Calculated properties

Crystal; Space group; Case; Theory; Remark; Result
amorphous Al₂O₃/amorphous SiO₂ heterostructure; -; "Al atom (bonded to 1 F at 1.74 Å, 3 O at 1.76 to 2.09 Å and 1 Si at 2.40 Å; bonded to the added F; 2.2 Å into the amorphous Al2O3 from the interface) at an O vacancy with added F (charge -1; 1.1 Å into the amorphous Al2O3 from the interface) in a stack"; HSE06 ΔSCF; "atoms' shifts narrowly missed their lab check; one small model of the interface; atoms move off their sites; the frozen core made Al's shifts 12% off in test molecules"; core-level Al 2p binding-energy shift (relative to the mean line inside the amorphous Al2O3 without the defect) -1.33 eV
AlAs; -; oxygen atom occupying an arsenic lattice site (O_As), charge +1, atom: Al with 1 O at 1.93 Å and 3 As at 2.45 to 2.52 Å, 1.9 Å from the defect; PBEsol ΔSCF on r2SCAN geometries; such values missed their lab check, which had only other elements; core-level Al 2p binding-energy shift (relative to the perfect crystal) 1.10 eV
HfZrO4; Pc; Al on Zr's site next to Si on Hf's site, polar orthorhombic phase, Hf and Zr in alternate (001) planes, charge -1, atom: Al with 6 O at 1.90 to 2.10 Å, part of the defect; r2SCAN ΔSCF; such values missed their lab check, which had only other elements; "core-level Al 2p binding-energy shift (relative to Al on Hf's site at charge -1) -0.17 eV; initial-state part of the Al 2p shift (relative to Al on Hf's site at charge -1) -0.20 eV; final-state (screening) part of the Al 2p shift (relative to Al on Hf's site at charge -1) 0.03 eV"
AlN; -; rhenium atom occupying an aluminum lattice site (Re_Al), charge 0, atom: Al with 4 N at 1.89 to 1.95 Å, 4.5 Å from the defect; r2SCAN ΔSCF; such values missed their lab check, which had only other elements; "core-level Al 2p binding-energy shift (relative to the perfect crystal) 0.27 eV; initial-state part of the Al 2p shift (relative to the perfect crystal) 0.33 eV; final-state (screening) part of the Al 2p shift (relative to the perfect crystal) -0.06 eV"